crystal & case & method & shortest distance from the molecule's C to the surface's Mo [Å] & shortest distance from the molecule's Mo to the surface's Mo [Å] & height of the precursor's Mo above the undisturbed layer's top heavy atom [Å] & net Bader charge of the adsorbed molecule [e] \\
\hline
clean Mo(110) & bis(ethylbenzene)molybdenum adsorbed on a full inhibitor layer of (dimethylamino)trimethylsilane (bound by SiMe3(NMe2) → SiC5H14N* + ½ H2; 2.0 per nm²), less one molecule per cell,, 1.54 nm² cell & r2SCAN+rVV10 & 2.20 & 2.55 & -2.7 & -1.22 \\